TaAg3 [Pm-3m], +1.5% uniaxial strain along [111] by PBE (remark: doubtful) → E(ε) − E(0) 1.251 meV atom⁻¹
CuRuTaTi [F-43m, cubic], ε_biax = -2.4% in the (001) plane, all other strains zero by PET-OMAD-S (machine-learned potential) → E(ε) − E(0) 20.49 meV atom⁻¹, average in-plane normal stress (+ tensile, − compressive) -9.822 GPa